Calculated properties

1. CdMg3Sn2O8 (space group Imm2), +0.75% shear strain between [010] and [100]: DFT-PBEsol (remark: doubtful) reciprocal of the direction-averaged inverse hole effective mass 2.273 m_e
2. AgYCs2F6 (space group No. 225), under biaxial strain of +4.5% in the (110) plane, other dimensions fixed: DFT-r2SCAN (remark: doubtful) reciprocal of the direction-averaged inverse hole effective mass 2.681 m_e
3. tetragonal barium metatitanate, under biaxial strain of +2.4% in the (110) plane, other dimensions fixed: DFT-r2SCAN (remark: doubtful) reciprocal of the direction-averaged inverse hole effective mass 1.291 m_e
4. Pb2SSe (space group Fd-3m): DFT-PBE reciprocal of the direction-averaged inverse hole effective mass 0.140 m_e, configurational energy (Pmm2 ordering taken as zero) -7.416 meV/atom
5. MgSn2ZnO4 (space group P4mm), on the lattice of CdSn2ZnO4: DFT (LDA) (remark: doubtful) reciprocal of the direction-averaged inverse hole effective mass 1.079 m_e
6. InGa5P3As3 (space group P3m1): DFT-PBEsol reciprocal of the direction-averaged inverse hole effective mass 0.084 m_e
7. Mo2S3Se, ultrathin sheet: DFT (LDA) reciprocal of the direction-averaged inverse hole effective mass 0.609 m_e
8. TiZrSr2O6 (space group No. 123): DFT-PBEsol (remark: doubtful) reciprocal of the direction-averaged inverse hole effective mass 1.263 m_e